Crystal  Symmetry  Functional  Calculated VBM–CBM gap [eV]
Hf5CN4  I4/m, #87  DFT-HSE06  0.00